DFT results

The recoil ejection of Cl from the surface of aminated monoclinic HfO2(001), with 3.8 bridging NH2 and 3.8 bridging OH per nm², then modified (added HCl: 1.9 per nm²) (Cl sitting 0.96 Å below the top atom, 2-fold coordinated to substrate Hf, one run after a 6.975 eV kick straight out along the normal, lateral cell area 1.06 nm², 0 K) was studied in r2SCAN molecular dynamics, where its rise of the Cl (at 8.68 fs) equals 0.53 Å, its rise of the Cl (at 17.68 fs) equals 1.05 Å, its rise of the Cl (at 26.68 fs) equals 1.55 Å, its rise of the Cl (at 35.68 fs) equals 2.03 Å, its rise of the Cl (at 46.18 fs) equals 2.57 Å and its rise of the Cl (at 55.18 fs) equals 3.01 Å. Within r2SCAN molecular dynamics, the recoil ejection of Cl from the surface of initially bare cubic TaN(100), then modified (added Cl: 7.8 per nm²) (single recoil event of 4.227 eV, outermost Cl knocked outward at 0° to the surface normal, 1 Cl-Ta bond to the substrate, 0.77 nm² supercell at 0 K) is found to have a rise of the Cl (at 13.02 fs) of 0.59 Å, a rise of the Cl (at 24.98 fs) of 1.03 Å, a rise of the Cl (at 41.73 fs) of 1.52 Å, a rise of the Cl (at 64.18 fs) of 2.03 Å and a rise of the Cl (at 89.45 fs) of 2.52 Å.